Simulation summary

Calculations on the reaction HfCp2* → Hf(Cp)* + (Cp)* on Hf/N-terminated HfN(100) with rev-vdW-DF2 (remark: DFT didn't follow the whole path) yield a Hf–C distance in the transition state, breaking bond of 2.45 Å, an abs(ν_imag) at the TS, rigid slab of 65 cm-1, a transition-state net Bader charge of the adsorbate of -0.18 e and a zero-point energy correction to the forward activation energy of -0.08 eV.